Calculated properties

Calculations on an In atom (bonded to 5 O and 1 H; to 6 O without the defect; 2.21 Å from the defect) at an O vacancy holding one H (charge -1; as H on metal; the missing O was bonded to 2 In, 1 Ga and 1 Zn; nearest metals Ga at 1.8 Å, Zn at 1.9 Å, In at 2.3 Å, In at 3.5 Å and In at 3.6 Å) in amorphous phase of InGaZnO₄ (270 K/ps quench) with r2SCAN meta-GGA (remark: such values missed their lab check, which had only other elements; a learned potential made the glass; metals trap two of the electrons, and in HSE06 such forms are almost never as stable as charge +1; includes a lasting rearrangement of the glass) yield a nuclear quadrupole interaction constant C_Q(¹¹⁵In) of 200 MHz and an EFG asymmetry parameter η of 0.16.